DFT results

Compound, System, Theory, Remark, Energy of the initial state relative to the neutral site alone and H2 in the gas [eV], Energy of the transition state relative to the neutral site alone and H2 in the gas [eV]
V_O defect in the interface region of a-Al2O3 on a-InGaZn4O7, "0.2 Å into the amorphous InGaZn4O7 from interface 2, total charge 0, reaction: the O vacancy + H2 → 2 H on its cations", HSE06, one path at one site in one model; an end point may not be fully relaxed; not checked against measurements, 0.33, 1.08